## corundum (Al2O3), Al-site Ga (Ga_Al), charge +1, spin 1/2, about C1 symmetry, nucleus: O with 4 Al at 1.89 to 2.08 Å, 2.4 Å from the atom with the most spin
DFT-HSE06 results
isotropic hyperfine parameter a for ¹⁷O: -35.1 MHz
anisotropic ¹⁷O hyperfine coupling constant b (A∥ = a + 2b): -49.5 MHz
nuclear quadrupole coupling constant of ¹⁷O: -3.59 MHz
asymmetry parameter η: 0.37
spin density integrated over the atom's Voronoi cell: 0.295 electrons
atomic s spin population ρs (PAW sphere): 0.007 electrons

## α-quartz SiO2 (space group P3221), C on Si's site next to interstitial Cu, charge 0, spin 1/2, about C2 symmetry, nucleus: O with 2 Si at 1.62 to 1.63 Å, 4.26 Å from the atom with the most spin, mean of 2 alike
PBEsol on HSE06 geometries results
isotropic hyperfine parameter a for ¹⁷O: -1.39 MHz
anisotropic ¹⁷O hyperfine coupling constant b (A∥ = a + 2b): -1.43 MHz
nuclear quadrupole coupling constant of ¹⁷O: -4.66 MHz
spin density integrated over the atom's Voronoi cell: 0.008 electrons

## GaInO4Zn (space group P2/m), vacancy–W defect pair (V_Ga–W_In), Ga and Zn ordered in rows, charge +2, spin 1, on the In site with 6 O at a mean 2.19 Å, about C1 symmetry, nucleus: O with 2 Ga at 1.89 to 2.17 Å and 2 Zn at 1.98 to 1.99 Å, 4.27 Å from the atom with the most spin
DFT-HSE06 results
isotropic hyperfine parameter a for ¹⁷O: -10.4 MHz
anisotropic ¹⁷O hyperfine coupling constant b (A∥ = a + 2b): -6.25 MHz
spin density integrated over the atom's Voronoi cell: 0.070 electrons
atomic s spin population ρs (PAW sphere): 0.003 electrons
p-orbital spin population in the atom's PAW sphere: 0.064 electrons

## monoclinic HfO2 (space group P2_1/c), Hf-site Co (Co_Hf), charge 0, spin 5/2, about C1 symmetry, nucleus: O with 1 Co at 2.13 Å and 2 Hf at 2.22 to 2.25 Å, 2.13 Å from the atom with the most spin
r2SCAN on HSE06 geometries results
remark: a lower, rearranged state exists; in a test radical the isotropic part was over 25% off the all-electron value
isotropic hyperfine parameter a for ¹⁷O: -27.6 MHz
anisotropic ¹⁷O hyperfine coupling constant b (A∥ = a + 2b): -20.1 MHz